At the PBE+U level, MnAl₂Te₄ (space group I4̄2m) (+5.4% shear strain between [001] and [100]) shows a largest atomic spin magnetic moment of 4.497 μ_B. According to PBE, LaMn₄Sn₂ (space group I4/mcm) has a largest atomic spin magnetic moment of 1.670 μ_B. At the LDA (VWN)+U level, a free-standing 2D crystal of cobaltous chloride shows a largest atomic spin magnetic moment of 2.643 μ_B. According to PBEsol, NdFeNi₄ (space group P6̄m2) (at 8 GPa) has a largest atomic spin magnetic moment of 2.772 μ_B. At the PBE level, europous carbonate (space group R3m) (at 3 GPa) shows a largest atomic spin magnetic moment of 6.651 μ_B. According to r²SCAN, Na3Mn2VO8 (space group P-3m1) has a largest atomic spin magnetic moment of 2.600 μ_B. According to LDA, lacunar spinel Mo₄AlS₈ (space group F4̄3m) (+0.75% biaxial strain in the (001) plane) has a largest atomic spin magnetic moment of 0.000 μ_B. At the PBEsol+U level, GdBiV₂O₈ (space group I4̄m2) shows a largest atomic spin magnetic moment of 6.851 μ_B.